{"formula": "MgZr₃Ir₂NiAlGa", "sg": "Pm, No. 6", "xc": "DFT (LDA)", "remark": "doubtful: it includes the strain energy of another functional's geometry", "E_mix (ref. MgZr₃Ir₂NiAl₂ and MgZr₃Ir₂NiGa₂, both Amm2) [meV atom⁻¹]": -0.724}